Relaxed structures from a DFT study of a free-standing (101) film of 6 cation layers cut from polar orthorhombic (Pca21) ZrO2; polar axis c, 1×2 cell, with 1 × (O²⁻ added on the positive face and O²⁻ taken off on the negative face) per 74 Å² cell

They can include metastable forms, forms that only their symmetry keeps from distorting, and reference structures, such as a clean host or a free molecule. Many lattices were held, and may come from another functional. Learned potentials proposed many of the starting structures, and made any amorphous part.

A film (48 O and 24 Zr atoms), relaxed in r2SCAN+rVV10:
72
Lattice="5.0622 0 0 0 14.6506 0 0 0 25" pbc="T T F"
O 1.654 5.923 7.011
O 4.355 8.249 7.739
O 1.944 9.572 7.729
O 2.489 13.16 7.732
O 2.199 2.2 7.905
Zr 1.233 4.309 8.038
Zr 1.091 7.647 8.05
Zr 1.274 11.464 7.97
O 4.506 3.554 8.057
Zr 1.515 0.296 8.241
O 4.418 11.074 8.265
O 0.149 13.491 8.57
O 0.407 5.972 9.186
Zr 3.694 9.427 9.321
Zr 3.691 2.387 9.558
O 0.35 1.285 9.723
O 2.649 7.414 9.684
O 2.185 11.238 9.701
Zr 3.715 12.83 9.743
O 2.755 0.221 9.761
O 2.333 4.143 9.766
O 0.416 8.724 9.986
Zr 3.772 5.717 10.163
O 4.687 3.904 10.753
O 4.612 11.371 10.826
Zr 1.321 0.336 11.498
O 2.716 2.121 11.487
Zr 1.397 7.677 11.509
O 2.804 9.321 11.451
O 2.263 12.97 11.526
O 4.656 13.946 11.474
Zr 1.349 10.991 11.664
Zr 1.356 3.744 11.8
O 2.327 5.653 11.813
O 4.637 6.689 11.773
O 0.378 1.976 12.517
O 0.461 9.339 12.596
Zr 3.708 13.077 13.125
O 2.364 0.161 13.298
O 0.296 4.624 13.447
O 2.773 11.078 13.391
O 0.406 12.004 13.4
Zr 3.682 1.786 13.538
Zr 3.682 5.787 13.489
O 2.313 7.571 13.453
Zr 3.715 9.154 13.495
O 2.708 3.695 13.565
O 4.732 14.634 14.185
O 4.659 7.454 14.432
Zr 1.323 11.178 14.985
Zr 1.279 3.793 15.162
O 4.704 10.071 15.206
O 2.784 12.959 15.184
O 2.249 1.774 15.304
O 4.66 2.6 15.293
O 2.578 5.636 15.255
O 2.309 9.288 15.37
Zr 1.273 14.603 15.509
Zr 1.302 7.357 15.592
O 0.195 5.473 16.094
O 0.528 12.622 16.202
O 4.942 0.363 16.94
O 2.231 3.741 16.932
Zr 3.771 9.249 16.887
Zr 3.631 2.005 16.987
Zr 3.763 13.099 16.95
Zr 3.591 5.268 17.118
O 0.415 8.35 17.124
O 2.922 7.266 17.23
O 2.521 0.022 17.287
O 3.394 11.17 17.539
O 4.4 3.533 17.989

A film (48 O and 24 Zr atoms), relaxed in r2SCAN+rVV10:
72
Lattice="5.0622 0 0 0 14.6506 0 0 0 24.9" pbc="T T F"
O 1.641 13.548 6.975
O 4.231 8.63 7.644
O 5.051 2.269 7.777
O 1.828 9.826 7.784
O 2.475 2.237 7.947
O 2.669 5.264 7.861
Zr 1.152 11.868 7.954
Zr 1.28 0.584 8.115
Zr 0.905 8.003 8.131
O 4.278 11.505 8.216
Zr 1.198 3.994 8.307
O 0.223 5.987 8.503
O 0.557 13.527 9.224
Zr 3.547 9.702 9.27
O 2.889 0.167 9.524
Zr 3.77 2.173 9.527
Zr 3.584 5.714 9.629
O 2.515 7.553 9.598
O 2.208 11.444 9.678
O 2.461 3.849 9.905
O 0.272 8.768 9.901
O 0.549 1.334 9.981
Zr 3.83 12.926 9.959
O 4.963 3.941 10.079
O 4.626 11.293 10.819
O 4.662 6.619 11.449
Zr 1.351 7.659 11.438
O 2.755 9.418 11.357
Zr 1.414 0.241 11.463
O 2.841 1.935 11.527
O 2.303 5.654 11.567
Zr 1.384 11.026 11.647
O 2.354 12.969 11.612
Zr 1.385 3.63 11.715
O 4.654 13.984 11.673
O 0.419 1.991 12.526
O 0.46 9.342 12.514
O 0.297 4.614 13.249
Zr 3.694 5.798 13.188
O 2.357 7.579 13.296
Zr 3.709 13.076 13.28
O 2.313 0.113 13.385
O 2.732 3.696 13.398
Zr 3.735 9.168 13.412
O 2.78 11.074 13.409
O 0.424 11.993 13.412
Zr 3.698 1.737 13.527
O 4.723 7.414 14.202
O 4.691 0.006 14.302
Zr 1.315 3.826 15.025
Zr 1.334 11.158 14.994
O 2.639 5.646 15.059
O 4.673 2.67 15.248
O 4.724 10.027 15.153
O 2.268 1.808 15.267
O 2.328 9.255 15.3
O 2.785 12.923 15.254
Zr 1.314 7.323 15.446
Zr 1.307 14.624 15.538
O 0.262 5.486 15.96
O 0.514 12.621 16.195
O 2.251 3.789 16.808
Zr 3.776 9.212 16.827
Zr 3.668 2.056 16.94
O 4.974 0.407 16.975
Zr 3.624 5.291 16.955
O 0.403 8.28 17.007
Zr 3.793 13.104 16.996
O 2.918 7.244 17.114
O 2.546 0.041 17.272
O 3.415 11.143 17.509
O 4.402 3.599 17.925

A film (48 O and 24 Zr atoms), relaxed in r2SCAN+rVV10:
72
Lattice="5.0622 0 0 0 14.6506 0 0 0 24.9" pbc="T T F"
O 1.831 13.306 6.988
O 4.707 2.909 7.748
O 4.36 8.517 7.706
O 1.909 9.665 7.799
O 2.217 2.166 7.921
O 2.35 5.755 7.959
Zr 1.21 11.643 7.957
Zr 1.443 0.313 8.111
Zr 1.041 7.805 8.185
O 4.323 11.364 8.219
Zr 1.068 4.153 8.347
O 0.001 5.97 8.571
O 0.583 13.375 9.175
Zr 3.631 9.585 9.291
Zr 3.737 2.246 9.382
O 2.917 0.109 9.462
Zr 3.489 5.776 9.742
O 2.243 11.33 9.695
O 0.433 1.206 9.752
O 2.456 3.922 9.83
O 2.539 7.62 9.763
Zr 3.852 12.82 9.946
O 0.317 8.698 9.964
O 4.957 3.94 10.196
O 4.645 11.242 10.841
Zr 1.369 0.261 11.386
O 2.761 1.961 11.437
O 4.609 6.617 11.516
O 2.771 9.407 11.484
O 2.245 5.654 11.64
Zr 1.302 7.683 11.551
O 2.341 12.967 11.569
O 4.657 13.938 11.623
Zr 1.368 3.644 11.7
Zr 1.41 11.012 11.685
O 0.354 1.953 12.399
O 0.454 9.361 12.592
Zr 3.679 5.782 13.244
O 2.298 0.135 13.31
O 0.261 4.566 13.275
Zr 3.689 13.094 13.258
O 2.702 3.671 13.412
O 2.335 7.565 13.391
O 2.774 11.103 13.445
O 0.41 12.011 13.425
Zr 3.667 1.745 13.469
Zr 3.705 9.17 13.465
O 4.716 7.403 14.227
O 4.673 0.02 14.26
Zr 1.288 3.807 15.041
Zr 1.306 11.176 15.012
O 2.614 5.619 15.095
O 2.242 1.795 15.244
O 4.655 2.634 15.223
O 4.702 10.042 15.196
O 2.755 12.966 15.246
O 2.305 9.27 15.335
Zr 1.301 7.319 15.486
Zr 1.268 14.633 15.523
O 0.233 5.475 15.977
O 0.485 12.633 16.206
O 2.225 3.762 16.825
Zr 3.636 2.042 16.921
Zr 3.751 9.226 16.859
O 4.941 0.392 16.962
Zr 3.599 5.274 16.976
O 0.375 8.283 17.039
Zr 3.755 13.12 16.995
O 2.895 7.239 17.129
O 2.512 0.063 17.272
O 3.376 11.163 17.522
O 4.39 3.577 17.912

A film (48 O and 24 Zr atoms), relaxed in r2SCAN+rVV10:
72
Lattice="5.0622 0 0 0 14.6506 0 0 0 24.9" pbc="T T F"
O 0.534 9.323 6.988
O 1.662 12.922 7.179
O 4.909 2.952 7.682
O 2.465 1.604 7.829
O 2.425 5.943 7.837
Zr 1.265 11.055 7.837
Zr 1.29 0.055 8.012
Zr 1.387 7.891 8.049
O 2.755 9.516 8.032
Zr 1.02 4.422 8.251
O 0.011 6.248 8.344
O 4.533 11.531 8.601
O 4.464 14.586 8.738
Zr 3.885 2.095 9.21
O 2.549 3.857 9.497
Zr 3.569 5.8 9.659
O 0.427 8.774 9.715
O 2.069 14.199 9.739
O 2.664 7.66 9.79
Zr 3.714 9.756 9.769
O 2.125 11.358 9.77
Zr 3.732 12.962 9.958
O 5.047 4.269 10.053
O 0.663 1.771 10.182
O 4.538 11.361 11.053
O 3.006 1.896 11.34
Zr 1.447 3.499 11.404
O 2.292 5.584 11.405
O 4.63 6.664 11.384
Zr 1.325 7.669 11.47
Zr 1.379 0.318 11.566
O 2.711 9.419 11.576
O 4.656 14.014 11.568
Zr 1.347 11.086 11.811
O 2.366 12.927 11.791
O 0.36 9.286 12.485
O 0.608 2.072 12.681
O 0.379 4.614 13.079
Zr 3.706 5.726 13.06
O 2.817 3.711 13.174
O 2.339 7.428 13.271
O 2.393 0.196 13.416
Zr 3.771 1.785 13.434
Zr 3.73 13.042 13.361
Zr 3.685 9.069 13.533
O 0.396 12.003 13.506
O 2.747 10.992 13.564
O 4.727 7.258 14.131
O 4.767 0.082 14.29
Zr 1.296 3.784 14.693
O 4.683 2.746 15.113
O 2.794 5.504 15.07
Zr 1.346 11.098 15.168
O 2.704 12.928 15.203
O 2.333 1.965 15.262
O 2.293 9.063 15.284
O 4.72 9.889 15.256
Zr 1.313 7.213 15.446
Zr 1.366 14.638 15.526
O 0.515 5.23 15.944
O 0.319 12.813 16.133
Zr 3.803 1.925 16.813
Zr 3.816 5.683 16.834
O 4.981 7.606 16.887
Zr 3.708 9.292 16.941
O 2.315 11.044 16.92
O 0.453 1.035 17.009
Zr 3.665 12.588 17.065
O 2.55 7.228 17.175
O 2.971 14.584 17.161
O 3.524 3.809 17.553
O 4.5 10.808 17.912

A film (48 O and 24 Zr atoms), relaxed in r2SCAN+rVV10:
72
Lattice="5.0622 0 0 0 14.6506 0 0 0 25" pbc="T T F"
O 1.7 5.743 7.007
O 4.413 7.999 7.635
O 2 9.398 7.771
O 2.11 2.176 7.892
O 4.432 10.83 7.881
Zr 1.161 7.476 7.987
Zr 1.216 4.179 8.072
O 2.145 13.057 8.088
O 4.424 3.571 8.172
Zr 1.328 0.328 8.3
Zr 1.217 11.219 8.26
O 4.683 14.022 8.251
Zr 3.739 9.265 9.11
O 0.479 5.914 9.233
Zr 3.635 2.325 9.624
O 2.693 7.334 9.643
Zr 3.687 12.972 9.672
O 2.658 0.279 9.841
O 2.303 4.05 9.818
O 2.666 11.064 9.775
O 0.37 1.375 9.879
O 0.486 8.744 9.906
Zr 3.803 5.63 10.137
O 0.223 11.681 10.144
O 4.655 3.88 10.856
Zr 1.429 7.653 11.449
O 4.698 13.934 11.447
O 2.894 9.23 11.456
O 2.384 12.953 11.507
Zr 1.343 0.345 11.578
O 2.756 2.11 11.58
Zr 1.535 10.947 11.57
O 4.661 6.679 11.741
Zr 1.363 3.737 11.834
O 2.352 5.639 11.788
O 0.496 9.378 12.49
O 0.428 1.989 12.611
Zr 3.764 13.094 13.146
O 0.445 11.971 13.248
O 2.856 11.073 13.315
O 2.405 0.142 13.353
O 2.32 7.548 13.438
Zr 3.766 9.112 13.447
O 0.343 4.655 13.485
Zr 3.703 5.782 13.453
Zr 3.708 1.801 13.577
O 2.746 3.714 13.588
O 4.791 14.628 14.177
O 4.699 7.455 14.402
Zr 1.348 11.168 14.871
O 4.747 10.076 15.144
Zr 1.325 3.812 15.186
O 2.829 12.916 15.172
O 2.294 1.785 15.329
O 4.703 2.616 15.321
O 2.646 5.642 15.259
O 2.353 9.309 15.318
Zr 1.334 14.594 15.52
Zr 1.355 7.359 15.563
O 0.267 5.501 16.128
O 0.553 12.606 16.103
Zr 3.825 9.263 16.843
O 4.987 0.349 16.938
Zr 3.824 13.073 16.933
Zr 3.687 2.017 17.003
O 2.288 3.755 16.951
Zr 3.644 5.29 17.118
O 0.471 8.379 17.082
O 2.976 7.29 17.207
O 2.565 14.634 17.273
O 3.495 11.162 17.557
O 4.46 3.538 17.993
